TASK gives a-HfO<sub>2</sub>/a-InGa<sub>3</sub>Zn<sub>2</sub>O<sub>8</sub> interface with a nearby oxygen vacancy (mixed Ga/In coordination (2 Ga, 1 In), 5.0 Å inside a-InGa<sub>3</sub>Zn<sub>2</sub>O<sub>8</sub> from interface 2) (remark: one site in one model; one charge is only metastable; the glass itself may hold the carrier; a nearby site is lower; a lower state of another sort isn't counted; includes a wider rearrangement of the stack; not converged with the cell's size; a lower structure may be missing; the same calculation in HSE06 missed its lab check) an E<sub>t</sub> − E<sub>v</sub> (+2/+1), a-InGa<sub>3</sub>Zn<sub>2</sub>O<sub>8</sub> of 3.03 eV. HSE predicts that H interstitial near the amorphous Al<sub>2</sub>O<sub>3</sub>/amorphous InGa<sub>3</sub>Zn<sub>2</sub>O<sub>8</sub> interface (z = 0.1 Å into a-InGa<sub>3</sub>Zn<sub>2</sub>O<sub>8</sub> (z = 0 at interface 2), nearest bonded atoms 1 O at q = +1, 1 Ga and 1 In at q = -1) (remark: one site in one model; one charge is only metastable; the glass itself may hold the carrier; includes a wider rearrangement of the stack; this method missed its lab check) has an E<sub>t</sub> − E<sub>v</sub> (+1/-1), a-InGa<sub>3</sub>Zn<sub>2</sub>O<sub>8</sub> of 3.78 eV, an E<sub>CBM</sub>(a-InGa<sub>3</sub>Zn<sub>2</sub>O<sub>8</sub>) − ε(+1/-1) of -0.92 eV, an E<sub>t</sub> − E<sub>v</sub> (+1/-1), a-Al<sub>2</sub>O<sub>3</sub> of 3.40 eV and an E<sub>CBM</sub>(a-Al<sub>2</sub>O<sub>3</sub>) − ε(+1/-1) of 2.03 eV.